First-principles data

the reaction Al(CH3)2Cl* → Al(CH3)Cl* + CH3* on Al-terminated θ-CuAl2(001) precovered with 6.8 I per nm² (1.46 nm² cell) was studied in rev-vdW-DF2 (remark: the saddle has no imaginary mode on a rigid slab; the surface itself rearranges; the layer rearranges into a higher form than its reference, and a lower one may exist), where its stretched Al-C bond length in the TS geometry (bond breaking) equals 2.75 Å, its Q_ads^TS (Bader, net) equals -0.16 e and its zero-point energy correction to the forward activation energy equals 0.01 eV. Within rev-vdW-DF2, the decomposition of surface-bound Al(CH3)2Cl to surface-bound Al(CH3)Cl and CH3 on aluminum-terminated NiAl(100) (remark: it probably has a faster way to split) is found to have a stretched Al-C bond length in the TS geometry (bond breaking) of 2.42 Å, a TS imaginary mode frequency with a frozen slab (absolute value) of 35 cm-1, a Q_ads^TS (Bader, net) of -1.34 e and a zero-point energy correction to the forward activation energy of 0.00 eV.